When a substitutional germanium impurity at the antimony site (Ge_Sb) in Sc4BiSb2 (I-42d, No. 122) (1 in every 8 substituted) is calculated with optB88-vdW (remark: doubtful: it includes the strain energy of another functional's geometry), the substitution energy is 0.26 eV.
We ran optB88-vdW on V2Ir3Zn (P4/mmm, No. 123) and found that its density of states within about 0.4 eV of the Fermi level is 0.859 states/eV per atom.
When the neutral nitrogen vacancy (Vac_N) in VNCl4 (P-1, No. 2) (36-atom cell, μi = μi(pure element)) is calculated with vdW-DF2 (remark: doubtful: it includes the strain energy of another functional's geometry), the formation energy is -1.50 eV.
We ran vdW-DF2 on the (010) surface of In3Al2P3Sb2 (Cm) (6.3 Å film) and found that its calculated band gap is 0.58 eV.
We ran mBEEF on Ca2AuGa (110) (P4/mmm, No. 123) (7.6 Å thick layer) and found that its work function is 3.32 eV.
When Nb5AlSn2 (101) (I4/mcm, No. 140) (4.6 Å thick layer) is calculated with HSE06 hybrid DFT, the work function is 4.07 eV.
When Ag substituting for Zn in Gd2ZnO4 (C2/m) (1 in 4) is calculated with SOGGA11, the net spin moment of the cell is 57 μB and the largest spin moment on one atom is 6.789 μB.
We ran r2SCAN meta-GGA on Pd8Cu2In (001) (C2/m, No. 12) (11.8 Å thick layer) and found that its calculated band gap is 0.00 eV.
When a substitutional lanthanum impurity at the titanium site (La_Ti) (site 3 of 3) in Ba2Ti6O13 (C2/m, No. 12) (1 in every 12 substituted) is calculated with DFT (PBEsol), the density of states within about 0.4 eV of the Fermi level is 0.277 states/eV per atom.
When Nb3MoWAl (Cm, No. 8) is calculated with PET-OMat-S (machine-learned potential), the transverse speed of sound in a polycrystal is 2.450 km/s and the elastic Debye temperature is 318.4 K.
When the neutral gallium vacancy (V_Ga) (site 1 of 2) in In5Ga2PSb6 (Cm, No. 8) (42-atom cell, μi = μi(pure element)) is calculated with BEEF-vdW (remark: doubtful: it includes the strain energy of another functional's geometry), the formation energy is 1.91 eV.
When a substitutional silver impurity at the rhodium site (Ag_Rh) (next to 2 Rh and 6 Sn) in Rh3Sn4 (R-3m, No. 166) (1 in every 12 substituted) is calculated with HSE06 hybrid DFT, the substitution energy is 0.97 eV.